Simulation summary

Formula, Space group, Functional, Closest Nb–Al contact distance [Å], NN Zn–Zn separation [Å], Closest Zn–Al contact distance [Å]
Nb2Zn3Al3, Pmmm, r²SCAN, 2.75, 2.75, 2.77